Simulation summary

molybdenum mononitride (Pnma), interstitial F diffusion, highest-energy transition state of 3D migration, F with 3 N and 4 Mo neighbors, host N off-site
functional: r2SCAN meta-GGA
Bader charge of F: -0.76 e
Bader volume of F: 7.2 Å³

pristine MgO (100) facet, F atom (bonded to Cl) of intact adsorbed ClF3, adsorbed at a surface density of 0.71 × 10¹⁴ per cm²
functional: r2SCAN on r2SCAN+rVV10 geometries
remark: at best metastable, as a reacted form is lower; less sure, as electrons probably drifted into a level that the hole pulls down
Bader charge of F (with the core hole, counting its charge): 0.08 e
adsorbate's gain of Bader electrons with the core hole (which overstates the charge transfer): 0.49

monoclinic HfO2(001) hydroxylated to 7.6 bridged OH groups/nm², F atom (bonded to Hf of the surface; F-surface Hf 1.99 Å) of reacted NF3 (split into NO (with O from the slab, on O) and 3 × F (on Hf)), adsorbed at a surface density of 0.95 × 10¹⁴ per cm²
functional: r2SCAN on r2SCAN+rVV10 geometries
remark: other products may be lower
Bader charge of F (ground state): -0.74 e
Bader charge of F (with the core hole, counting its charge): 0.01 e
adsorbate's gain of Bader electrons with the core hole (which overstates the charge transfer): 0.26

alpha-calcium fluoride, F_{i}–La_{Ca} center, charge 0, atom: F with 3 Ca at 2.38 to 2.42 Å and 1 La at 2.46 Å, 2.5 Å from the defect
functional: r2SCAN meta-GGA
Bader charge of F (ground state): -0.84 e
change in the Bader charge of F (from the perfect crystal): 0.01 e

bare GaN(10-10), F atom (bonded to W; F-W 1.84 Å; one of 2 alike) of intact adsorbed WF6, coverage 1.01 per nm²
functional: r2SCAN on r2SCAN+rVV10 geometries
remark: partly dissociated, with a bond stretched by over 18%
Bader charge of F (ground state): -0.57 e
range of the initial-state F 1s shifts over the like atoms (highest less lowest): 0.16 eV

adsorbate-free Al(111), F atom (in C4F4; bonded to C; one of 4 alike) of reacted hexafluorobutadiene (split into 2 × F (on Al) and C4F4 (on Al)), adsorbed at a surface density of 0.91 × 10¹⁴ per cm²
functional: r2SCAN on r2SCAN+rVV10 geometries
remark: other products may be lower
Bader charge of F (ground state): -0.67 e
Bader charge of F (with the core hole, counting its charge): 0.02 e
adsorbate's gain of Bader electrons with the core hole (which overstates the charge transfer): 0.48
range of the initial-state F 1s shifts over the like atoms (highest less lowest): 0.42 eV

fluorinated wurtzite ZnO(10-10), with 11.9 F per nm², F atom (bonded to 3 Zn of the surface) of reacted F2 (split into 2 × F (on Zn)), coverage 0.75 per nm²
functional: r2SCAN on r2SCAN+rVV10 geometries
remark: the surface is metastable, as it has a lower form; other products may be lower
Bader charge of F (ground state): -0.75 e
Bader charge of F (with the core hole, counting its charge): -0.04 e
adsorbate's gain of Bader electrons with the core hole (which overstates the charge transfer): 0.28

(111) face of TiN with NH filling all positions of the missing next nitrogen layer, F atom (in ClF, which has no bond to the surface; bonded to Cl) of reacted ClF3 (split into ClF2 (on Ti) and F (on Ti)), adsorbed at a surface density of 1.08 × 10¹⁴ per cm²
functional: r2SCAN on r2SCAN+rVV10 geometries
remark: an idealized termination; other products may be lower; a charge-transfer final state, so the main line may lie higher
Bader charge of F (with the core hole, counting its charge): 0.02 e
adsorbate's gain of Bader electrons with the core hole (which overstates the charge transfer): 0.93